First-principles data

Formula	Theory	Ideal work of separation (W_sep) [J/m2]	Minimum interfacial distance [Å]	Dipole-induced potential shift at the interface [eV]
monoclinic BiVO4(11-1) covered by MgAl2C2(10-11)	r²SCAN+rVV10	1.38	1.81	-0.321
LiNbO2(0001) covered by Li2O(111)	r²SCAN+rVV10	1.42	1.86	0.996